DFT results

Experiment gives bulk YS (Fm-3m) a band gap of 0 eV (a metal, no gap).
Q: What does mBEEF give for the (001) surface of rock-salt YS (space group Fm-3m) (13.6 Å film)?
A: The calculated electronic band gap is 0.00 eV.

Q: What does BEEF-vdW give for the (100) surface of CuGaAl (space group P4/nmm) (16.3 Å film)?
A: The calculated electronic band gap is 0.00 eV.

Task: estimate the HSE06 hybrid DFT result for a (100) slab of intermetallic Ba6Au2Al (space group Fmmm) (11.4 Å slab).
Answer: calculated electronic band gap 0.00 eV

Q: What does HISS give for Sc5SeS5 (space group C2/m)?
A: The calculated electronic band gap is 0.00 eV.

Task: estimate the HSE06 hybrid DFT result for UGeTe (space group I4/mmm).
Answer: calculated electronic band gap 0.00 eV

Q: What does PBEsol+DMFT give for a (10-10) slab of intermetallic Ir5Co (space group P-62m) (4.0 Å slab) (remark: not the ground state)?
A: The calculated electronic band gap is 0.00 eV.

Q: What does HSE06 hybrid DFT give for intermetallic Zr2Ta2NbFe (space group C2/m)?
A: The calculated electronic band gap is 0.00 eV.

Q: What does DFT (PBEsol) give for a (001) slab of intermetallic Fe2Sn13 (space group P-1) (15.7 Å slab)?
A: The calculated electronic band gap is 0.00 eV.

Q: What does HISS+SOC give for a sheet of HfTeHI (space group R3m) (3 layers)?
A: The calculated electronic band gap is 0.00 eV.

Q: What does HSE06 hybrid DFT give for intermetallic Fe2Co (space group I4/mmm)?
A: The calculated electronic band gap is 0.00 eV.

Task: estimate the DFT (PBEsol) result for a (110) slab of LiMgPtSb (lithium magnesium platinum antimonide) (space group F-43m) (6.9 Å slab).
Answer: calculated electronic band gap 0.00 eV

Q: What does r2SCAN+rVV10 give for a sheet of Mn2GeI6 (space group P-31m) (2 layers) (remark: not the ground state)?
A: The calculated electronic band gap is 2.47 eV.

Q: What does HSE06 hybrid DFT give for a (100) slab of SnHgS2 (tin mercury sulfide) (space group P-1) (7.5 Å slab)?
A: The calculated electronic band gap is 0.00 eV.

Task: estimate the HSE06 hybrid DFT result for the (001) surface of Al2MoO6 (space group P42/mnm) (12.9 Å film).
Answer: calculated electronic band gap 2.70 eV

Q: What does MS-B86bl give for the (100) surface of TaNb2Si2 (space group P4/mbm) (10.0 Å film)?
A: The calculated electronic band gap is 0.00 eV.

Task: estimate the HSE06 hybrid DFT result for a (100) slab of Be3ZnO4 (beryllium zinc oxide) (space group I-42m) (8.0 Å slab).
Answer: calculated electronic band gap 1.95 eV